1. Ag5Yb (P6/mmm): DFT (r2SCAN) mass per unit volume 9.60 g/cc, energy relative to competing phases 31 meV/atom, cohesive energy 2.87 eV per atom, DOS(E_F) 0.48 per eV per atom
2. InNTb3 (Pm-3m): DFT (r2SCAN) mass per unit volume 8.96 g/cc, energy relative to competing phases -110 meV/atom, DOS(E_F) 0.36 per eV per atom